First-principles data

Na5PS4Br2 [Amm2]
functional: PBEsol
atomic volume: 24.9 Å³/atom

Na3Sb2Br9 [C2]
functional: r2SCAN+rVV10
atomic volume: 31.6 Å³/atom